Simulation summary

According to PBEsol on HSE06 geometries, Hf_Al-V_Al in wurtzite AlN (charge +1, spin 3/2, about Cs symmetry, nucleus: Al with 4 N at 1.87 to 1.89 Å, 1.89 Å from the atom with the most spin, mean of 2 alike) (remark: the ground state is unsure; the isotropic part lacks core polarization) has a ²⁷Al isotropic hyperfine coupling constant of -7.31 MHz and a ²⁷Al anisotropic hyperfine constant b (A∥ = a + 2b) of 0.42 MHz. According to HSE06, Mg_Al-Zn_Al in corundum (Al2O3) (charge -1, spin 1/2, about C1 symmetry, nucleus: Al with 6 O at 1.86 to 1.97 Å, 1.86 Å from the atom with the most spin) (remark: HSE06, which gave the structure, may spread the hole too far; the isotropic part lacks core polarization) has a ²⁷Al isotropic hyperfine coupling constant of -15.3 MHz and a ²⁷Al anisotropic hyperfine constant b (A∥ = a + 2b) of 0.82 MHz.